{"formula": "palladium monotelluride", "sg": "No. 166", "xc": "DFT (PBE)", "remark": "doubtful: it includes the strain energy of another functional's geometry", "heat of formation [eV per atom]": -0.28, "expt.": "PdTe (kotulskite, P63/mmc): formation enthalpy -37.7 kJ/mol (298.15 K)"}
{"formula": "Mo-Mn-Ir compound MoMn5Ir2", "sg": "No. 38", "xc": "DFT (PBE)", "remark": "doubtful: it includes the strain energy of another functional's geometry", "heat of formation [eV per atom]": -0.10}
{"formula": "B6N5P", "sg": "No. 187", "xc": "DFT-LDA", "remark": "doubtful: it includes the strain energy of another functional's geometry", "heat of formation [eV per atom]": -0.72}
{"formula": "BaPbZr2O6", "sg": "I-42m", "xc": "DFT (PBEsol)", "remark": "doubtful: it includes the strain energy of another functional's geometry", "heat of formation [eV per atom]": -2.97}
{"formula": "ordered GaSe0.625S0.375", "sg": "No. 6", "xc": "r2SCAN+rVV10", "remark": "doubtful: it includes the strain energy of another functional's geometry", "heat of formation [eV per atom]": -0.73}
{"formula": "strontium ruthenium niobium oxide Sr2RuNbO6", "sg": "No. 87", "xc": "DFT (PBEsol)", "remark": "doubtful: it includes the strain energy of another functional's geometry", "heat of formation [eV per atom]": -2.52}
{"formula": "Cs2N2TeZn3", "sg": "No. 191", "xc": "MACE-MPA-0+D3(BJ) (machine-learned potential)", "heat of formation [eV per atom]": -0.13}
{"formula": "AlB2-type titanium diboride", "xc": "DFT (PBEsol)", "heat of formation [eV per atom]": -1.13, "expt.": "formation enthalpy -77.4 kcal/mol (298 K, oxygen bomb calorimetry)"}
{"formula": "ordered CaZr0.5Ti0.5O3", "sg": "No. 38", "xc": "SevenNet-l3i5 (machine-learned potential)", "remark": "doubtful: it relaxed to a cell whose proportions differ from the given one's by over 8%", "heat of formation [eV per atom]": -3.11}
{"formula": "ordered Hf0.25Zr0.5Ti0.25S2", "sg": "No. 111", "xc": "DFT (PBEsol)", "heat of formation [eV per atom]": -1.34}
{"formula": "cesium copper fluoride Cs3CuF5", "sg": "No. 127", "xc": "DFT (PBE)", "heat of formation [eV per atom]": -2.34}
{"formula": "zirconium niobium nitride Zr2NbN3", "sg": "No. 164", "xc": "optB88-vdW", "remark": "doubtful: it includes the strain energy of another functional's geometry", "heat of formation [eV per atom]": -1.75}